At the rev-vdW-DF2 level, CH₃O adsorbed on the (111) surface of Ir precovered with 2.5 Me-amd per nm² (1.61 nm² cell, Me-amd: N,N'-dimethylacetamidinate) (remark: this method missed its lab check on clean surfaces; the clean surface's cell may differ in width) shows a change in adsorption energy relative to the clean surface (positive = weaker binding) of -0.04 eV.

At the RPBE//rev-vdW-DF2 level, atomic N adsorbed on Ru(0001) precovered with 0.6 cymene per nm² (1.59 nm² cell, cymene: p-cymene) (remark: the same calculation in rev-vdW-DF2 missed its lab check on clean surfaces; the clean surface's cell may differ in width) shows a change in adsorption energy relative to the clean surface (positive = weaker binding) of -0.05 eV.

At the rev-vdW-DF2 level, (CH3)2NNH2 adsorbed on Mo(110) precovered with 1.1 PhMe per nm² (1.75 nm² cell) (remark: this method missed its lab check on clean surfaces; the clean surface's cell may differ in width) shows a change in adsorption energy relative to the clean surface (positive = weaker binding) of 0.25 eV.

According to RPBE//rev-vdW-DF2, SiH₃SiH₂ on the Si-terminated (101̄2) surface of TaSi₂ precovered with 7.9 Br/nm² (1.53 nm² cell) (remark: the same calculation in rev-vdW-DF2 missed its lab check on clean surfaces; the surface itself rearranges; an adsorbed state may be short-lived; the layer has a lower arrangement that the search missed; may include a further rebuilding of the surface; the clean surface was searched harder than the layer) has a change in adsorption energy relative to the clean surface (positive = weaker binding) of 2.17 eV.

At the rev-vdW-DF2 level, CH₂OH coadsorbed with acac on Rh(111) (acac preadsorbed at 1.9 nm⁻²) (1.57 nm² cell, acac: acetylacetonate) (remark: this method missed its lab check on clean surfaces; the clean surface's cell may differ in width) shows a change in adsorption energy relative to the clean surface (positive = weaker binding) of -0.09 eV.

According to RPBE//rev-vdW-DF2, SiH2Cl adsorbed on Si-terminated CoSi2(111) precovered with 2.7 Me-amd per nm² (1.49 nm² cell, Me-amd: N,N'-dimethylacetamidinate) (remark: the same calculation in rev-vdW-DF2 missed its lab check on clean surfaces; the layer has a lower arrangement that the search missed; the clean surface's cell may differ in width) has a change in adsorption energy relative to the clean surface (positive = weaker binding) of -0.02 eV.